single Fe adatom on β-Si3N4(10-10) with 4.5 NH2 and 4.5 NH per nm², unreacted on the surface; r2SCAN+rVV10 (remark: this method missed its lab check; may include a change of the surface itself; rests on an intact structure that is metastable against reacting with the surface); adatom binding energy Eb, free-atom reference (positive = bound): 1.27 eV
H interstitial at the (10-12) twin boundary in WC-type TaN, solute concentration at the boundary of 1 atom/0.69 nm²; RPBE (remark: not checked against measurements); most negative segregation energy from an interstitial site in bulk TaN (negative if segregation is favoured): -1.22 eV
α-Al2O3, Hg incorporated on the Al sublattice (HgAl), charge 0, spin 1/2, about C1 symmetry, nucleus: O with 3 Al at 1.83 to 1.96 Å and 1 Hg at 2.28 Å, 2.69 Å from the atom with the most spin; DD-PBE0 on HSE06 geometries; isotropic hyperfine parameter a for ¹⁷O: -15.7 MHz; anisotropic ¹⁷O hyperfine coupling constant b (A∥ = a + 2b): -14.7 MHz; quadrupolar coupling constant χ of oxygen-17: 1.94 MHz; ∫(ρ↑ − ρ↓) dV over the atom's Voronoi cell: 0.080 electrons
hydrogen-covered AlN(000-1), reaction CH3(g) + H* → CH4(g) (abstraction by a radical) at a surface N atom, H on three of every four top atoms, 1.00 nm² cell; rev-vdW-DF2//r2SCAN+rVV10 (remark: not checked against measurements); pre-reaction adsorption energy (negative = energetically favorable): -0.21 eV; reaction energy with reactants and products at infinite separation: -0.11 eV; reaction energy ΔE from non-interacting reactants to adsorbed products, desorption not included: -0.27 eV; desorption energy E_des of the gaseous product: 0.16 eV
wurtzite Zn0.67Mg0.33O with Si on 2.08% of the cation sites and compensating vacancies on 2.08% of the cation sites, stress-free, one quasi-random Zn30Mg16SiO48 cell, single domain; PBEsol (remark: not checked against measurements); elastic stiffness constant C11: 179 GPa; elastic stiffness constant C12: 102 GPa; elastic stiffness constant C13: 93 GPa; elastic stiffness constant C33: 174 GPa; elastic stiffness constant C44: 38 GPa
fivefold-coordinated site on the α-AlF3 (01-12) surface, ligand transfer F* + SiCl4 → Cl* + SiFCl3, which hands Cl to a top Al atom (originally bonded to 5 F; already with 1 Cl in place of as many F), in-plane supercell area: 1.92 nm2; ωB97M-V//r2SCAN+rVV10 (remark: not checked against measurements); adsorption energy of the reactant in the initial state, negative when bound: -0.69 eV
non-crystalline In–Ga–Zn oxide with [In]:[Ga]:[Zn] = 3:1:1, O atom (bonded to 2 In and 1 Ga; 3.14 Å from the defect) at an O vacancy (charge 0; the missing O was bonded to 3 In; nearest metals In at 1.7 Å, In at 1.9 Å, In at 2.0 Å, In at 3.6 Å and Zn at 3.7 Å); HSE06 on r2SCAN geometries (remark: such values missed their lab check; a learned potential made the glass); ¹⁷O quadrupole coupling constant (C_Q): 4.88 MHz
rutile (TiO2), pair made of F incorporated on the O sublattice and F incorporated on the O sublattice (FO–FO), charge +1, spin 1/2, about C1 symmetry, nucleus: O with 3 Ti at 1.90 to 2.03 Å, 2.03 Å from the atom with the most spin; PBEsol on HSE06 geometries (remark: this charge is never the stable one); isotropic hyperfine parameter a for ¹⁷O: 3.70 MHz; anisotropic ¹⁷O hyperfine coupling constant b (A∥ = a + 2b): -1.37 MHz; quadrupolar coupling constant χ of oxygen-17: 0.99 MHz; ∫(ρ↑ − ρ↓) dV over the atom's Voronoi cell: 0.008 electrons
bare Co(0001) surface, Zn atom (bonded to 3 Co of the surface) of the adsorbed product of the step ZnEt* → Zn* + Et* (earlier: ZnEt2 dissociates at its bond to Et), at a coverage of 1.19/nm²; PBEsol ΔSCF on r2SCAN+rVV10 geometries (remark: not checked against measurements; the product may have lower forms); work-function-corrected Zn 2p3/2 core-level shift relative to Zn bonded to 2 C in gaseous ZnEt2 (adsorbate-free surface Φ added): -1.99 eV
OH/H-terminated Si(100)-(2×1) (one of each per dimer, all OH on the same side of the dimer row), N atom (in C16H41HfN4; bonded to 2 C and Hf; one of 3 alike) of reacted Hf(NEt2)4 (turned into C16H41HfN4 (with H from the slab, on O)), at a coverage of 0.42/nm²; r2SCAN ΔSCF on r2SCAN+rVV10 geometries (remark: its lab check passed, but had no case like this; the surface is metastable, as it has a lower form; other products may be lower); N 1s binding energy (referenced to the vacuum level of the adsorbate-free surface, calibrated to one measured line): 402.05 eV
fcc Cu Σ13 (431)[-111] symmetric tilt GB with Ru at the boundary, replacing Cu, 3.07 solute atoms per nm²; PBEsol + Landauer transport (remark: the same calculation in r2SCAN missed its lab check on pure metals' clean boundaries; may not be converged); ΔRA relative to the clean boundary: 0.525 fΩ m²; RA: 0.666 fΩ m²; mean electron reflection probability: 43.5 %; conductance per area from the Landauer formula: 0.6535 ×10¹⁵ S/m²
wet-etch step in which F⁻(aq) cleaves the Si-Si bond of SiF3-Si(SiH3)2GeH3 (cluster model of SiGe), plus 3 explicit H2O, etchant conc. 1 M, proceeding associatively on a path other than the lowest found; r2SCAN-D4/SMD//B3LYP-D4 (remark: this method missed its lab check; rough, as a constrained structure stands in for a saddle); overall free-energy barrier ΔG‡ (25 °C, largest climb from the reactants or any earlier minimum): 38.3 kJ/mol
O vacancy with Mg in place of Hf beside it near the interface of amorphous HfO2 on amorphous SiO2, z = 1.2 Å into amorphous HfO2, with z = 0 at interface 1; HISS (remark: one site in one model; shallow levels aren't counted; a nearby site is lower; a lower state of another sort isn't counted); stable charge state at the VBM of amorphous HfO2: 1 e; stable charge state at the CBM of amorphous HfO2: -2 e
non-crystalline Ta2O5 carrying 4.7 OH per nm² of surface, Ta atom (in Cl4Ta; bonded to 4 Cl, and to O of the surface) of the adsorbed product of the step O-H* + TaCl5 → O-TaCl4* + HCl, at a coverage of 0.79/nm²; r2SCAN ΔSCF on r2SCAN+rVV10 geometries (remark: its lab check passed, but had no case like this; one small patch, and a learned potential made the glass; the surface is metastable, as it has a lower form; its calibration, in a metal, may not carry over; the product may have lower forms; less sure for a transition metal in a compound); Ta 4f7/2 binding energy (referenced to the vacuum level of the adsorbate-free surface, calibrated to one measured line): 31.39 eV
TaAl3 (I4/mmm, tetragonal), D0₂₂ structure, uniaxial compression along [001], other stresses relaxed; r2SCAN; interatomic distance of the most elongated Ta-Al neighbor pair at 10% strain in compression: 2.779 angstrom; interatomic distance of the most elongated Ta-Al neighbor pair at 12% strain in compression: 2.805 angstrom; interatomic distance of the most elongated Ta-Al neighbor pair at 14% strain in compression: 2.838 angstrom; interatomic distance of the most elongated Ta-Al neighbor pair at 15% strain in compression: 2.857 angstrom; interatomic distance of the most elongated Ta-Al neighbor pair at 16% strain in compression: 2.878 angstrom
gaseous Ge(NH2)4, name: tetraaminogermane; binary-encounter-Bethe (BEB) theory on G0W0 levels//ωB97X-D3(BJ) (remark: not checked against measurements); electron-impact total ionization cross section (TICS) at 70 eV: 14.7 Å²; electron-impact total ionization cross section (TICS) at 100 eV: 14.3 Å²; electron-impact total ionization cross section (TICS) at 200 eV: 11.4 Å²; electron-impact total ionization cross section (TICS) at 500 eV: 6.71 Å²; electron-impact total ionization cross section (TICS) at 1000 eV: 4.06 Å²
SiH3CH3* dissociation to SiH2CH3* + H* over Si-precovered, Si-terminated Mo3Si(110) (8.9 adatoms/nm²), periodic surface cell of 1.35 square nanometres; harmonic transition-state theory on RPBE//rev-vdW-DF2 (remark: the barrier may be too low, as DFT didn't follow the whole path); log10 of the backward rate constant in site⁻¹ s⁻¹ at 300 °C and unit coverages: -0.1; log10 of the reactive sticking coefficient at 300 °C: -9.7
Rh interstitial in a-AlN, net charge +2, Fermi energy at midgap, cell average over ground-state sites; PBEsol on r2SCAN geometries (remark: not checked against measurements; a learned potential made the glass; charge or spin leaves the guest in some cells); E_sol (ref. bulk Rh): 3.13 eV; dissolution energy with respect to a free Rh atom: -3.54 eV
Ga vacancy (V_Ga) near the heterojunction of pseudomorphic Al0.25Ga0.75N with GaN(0001), in Al0.25Ga0.75N, 1.6 Å from interface 1 (GaN (0001), Ga face, against Al0.25Ga0.75N), 4 N first neighbours; r2SCAN (remark: one site in one model; shallow levels aren't counted; the defect moves or rebonds away from this site); stable charge state q at EF = EV (GaN): 3 e; stable charge state at the CBM of GaN: -3 e
4H-SiC, pair made of B incorporated on the C sublattice and Mg incorporated on the Si sublattice (BC–MgSi), 4H polytype, charge -2, spin 1/2, on the quasi-cubic site of C and the quasi-cubic site of Si, about C3v symmetry, nucleus: Si with 1 B at 1.89 Å and 3 C at 1.89 to 1.92 Å, 1.89 Å from the atom with the most spin, mean of 3 alike; DD-PBE0 on HSE06 geometries (remark: the isotropic part lacks core polarization); ²⁹Si isotropic hyperfine coupling constant: 26.6 MHz; axial component b of the ²⁹Si hyperfine tensor (A∥ = a + 2b): 1.30 MHz
amorphous InGaZnO4 surface carrying 6.9 × 10¹⁴ OH/cm², band of the torsion of OH bonded to Si (one mode per cell) at the reacting site after the step O-Si(SiCl3)Cl2* + H2O → O-Si(SiCl3)Cl(OH)* + HCl (earlier: Si2Cl6 binds at O-H and loses Cl as HCl; SiCl3 = trichlorosilyl), slab model with a cell area of 1.2 nm²; r2SCAN+rVV10 (remark: not checked against measurements; one small patch, and a learned potential made the glass; the product may have lower forms); absolute IR intensity A per cell (E-field perpendicular to the surface): 4.3 km/mol
a-InGaO (In:Ga = 1:1), Ga atom (bonded to 4 O at 1.81 to 1.89 Å), quenched sample no. 5, free of defects; r2SCAN (remark: such values missed their lab check; a learned potential made the glass); C_Q(⁷¹Ga): 21.3 MHz; EFG asymmetry parameter η: 0.34
NiF2(110), reaction Ni* + 2 F* + 2 CH3OH(g) → Ni vacancy + Ni(OCH3)2(g) + 2 HF(g) at a top Ni atom (originally bonded to 5 F), 1.20 nm² cell; r2SCAN+rVV10 (remark: this method missed its lab check on which materials etch); energy change of the overall reaction per etched atom: 5.90 eV
the reaction AlH(CH3)2* → Al(CH3)2* + H* on Al-terminated γ-TiAl(110) precovered with 17.5 F per nm², 1.37 nm² cell; harmonic transition-state theory on rev-vdW-DF2 (remark: this method missed its lab check on clean surfaces' barriers; the surface itself rearranges; an adsorbed state may be short-lived; it may split as it lands; the layer has a lower arrangement that the search missed; the barrier may be too high, as the path starts above the reactants' lowest state; the layer rearranges into a higher form than its reference, and a lower one may exist; the search may have missed a lower arrangement of the layer; may include a further rebuilding of the surface); decadic logarithm of the forward rate coefficient in s⁻¹ at 200 °C: 1.5; decadic logarithm of the forward rate coefficient in s⁻¹ at 300 °C: 3.5; decadic logarithm of the forward rate coefficient in s⁻¹ at 400 °C: 4.9